DFT results

LiInS2, (11-20) surface slab, ~8 Å thick, indexed on the ordered crystal's axes, outermost S replaced by Te | HSE06@PBE | ionization potential (IP) 6.39 eV
PdNi2 (#164), V_Ni^{0} defect, supercell size: 27 atoms | DFT (PBEsol) | mean outward displacement of first-shell atoms from the defect site -0.017 Å | maximum host-atom displacement Δr_max 0.057 Å
TiNbGe4 (#22) | PET-MAD-S 1.6 (machine-learned potential) | cell volume per atom 15.9 Å³/atom
Bi2Te3 (#166), atomically thin sheet, 2 monolayers | PBE+D3 | ionization potential (IP) 5.00 eV [experiment: Bi2Te3 (R-3m): ionisation energy = 5.3 eV (photoemission threshold)]
Al2CO (#187) | HSE06@PBE | theoretical energy band gap 3.11 eV
SnSTe, atomically thin sheet | PBE+D3(BJ) | vacuum work function 5.11 eV
Ni2GaAl2 (#156) | DFT-LDA | D(E) averaged from about 0.2 eV below to about 0.2 eV above EF 0.260 states/eV per atom | G_Hill 93.05 GPa | Young's modulus (Voigt–Reuss–Hill average) 233.2 GPa | elastic tensor component C11 274.0 GPa | elastic tensor component C12 104.8 GPa | elastic tensor component C13 78.82 GPa
CaMg2Bi2 (P-3m1), (11-20) surface, 7.1 Å film | DFT (PBE) | surface energy per unit area 0.60 J m-2
ordered W0.5Mo0.5Te2 (#31), atomically thin sheet, 2 monolayers | PBE+D3(BJ) | vacuum work function 4.44 eV
Al4N3P (Pm), C substituting for N (site 1 of 3), under +1.5% of biaxial strain in the (001) plane (on the ordered crystal's own axes), 1 in 12 | DFT (PBE) | substitution energy E_sub 2.84 eV
Sn4Ge3Si5 (#8), Ge_Si^{0} defect (site 2 of 5), supercell size: 36 atoms | PBE0 (remark: doubtful) | theoretical energy gap between occupied and unoccupied states 1.318 eV
BiSb3S3Te3 (#8), S_i^{0} defect, relative to the pure elements, supercell of 30 atoms | revPBE+D3 (remark: doubtful: it includes the strain energy of another functional's geometry) | formation energy E_f 0.99 eV